First-principles data

* elementary step H2* + Br* → HBr* + H* on HfN(100) with mixed Hf/N termination: r2SCAN+rVV10//rev-vdW-DF2 (remark: the same calculation in rev-vdW-DF2 missed its lab check; a lower path, on which other bonds change too, may exist; freeing the products takes more than this barrier; the path's real top is probably higher; probably too high; only an estimate, as no saddle converged; a reactant or product has no intact minimum) ΔE‡ from the separately adsorbed reactants 2.05 eV
* step Zr(CH3)Cl3* + H* -> ZrCl3* + CH4* over Al-terminated D0₂₃ ZrAl3(110): r2SCAN+rVV10//rev-vdW-DF2 (remark: the same calculation in rev-vdW-DF2 missed its lab check) ΔE‡ from the separately adsorbed reactants 1.01 eV
* reaction Mo(CH2CHCH2)Cp(CO)2* + O* → MoCp(CO)2* + CH2CH(CH2)O* on Mo(111): r2SCAN+rVV10//rev-vdW-DF2 (remark: the same calculation in rev-vdW-DF2 missed its lab check; a lower path, on which other bonds change too, may exist; the barrier may be far too high, as the path may not begin at the reactant's lowest pose; only an estimate, as no saddle converged) ΔE‡ from the separately adsorbed reactants 1.49 eV
* the reaction H2* + Cl* → HCl* + H* on Al-terminated γ-TiAl(110) precovered with 11.0 Cl per nm², 1.37 nm² cell: rev-vdW-DF2 (remark: this method missed its lab check on clean surfaces' barriers; the surface itself rearranges; the layer rearranges into a lower form than its reference; the layer has a lower arrangement that the search missed; the barrier may be too high, as the path starts above the reactants' lowest state; may include a further rebuilding of the surface; the layer is metastable) ΔE‡ from the separately adsorbed reactants 2.97 eV
* reaction MoH2Cp2* + H* → MoH2(Cp)* + CpH* on Mo/Si-terminated tetragonal MoSi2(110): optB88-vdW//rev-vdW-DF2 (remark: the same calculation in rev-vdW-DF2 missed its lab check; only an estimate, as no saddle converged) ΔE‡ from the separately adsorbed reactants 0.93 eV
* elementary step Ni(C2H5)Cl(ads) + H(ads) → NiCl(ads) + C2H6(ads) on the Al-terminated (100) surface of NiAl: rev-vdW-DF2 (remark: this method missed its lab check) ΔE‡ from the separately adsorbed reactants 1.01 eV
* *NH3 + *F → *NH2 + *HF on Pt(111): optB88-vdW//rev-vdW-DF2 (remark: the same calculation in rev-vdW-DF2 missed its lab check; a lower minimum lies just before the saddle) ΔE‡ from the separately adsorbed reactants 0.53 eV
* the reaction CH3OH* + F* → CH3O* + HF* on Ir(211) precovered with 12.8 F per nm², 1.09 nm² cell: RPBE//rev-vdW-DF2 (remark: the layer rearranges into a higher form than its reference, and a lower one may exist; the top lies below the separated reactants or products) ΔE‡ from the separately adsorbed reactants 1.09 eV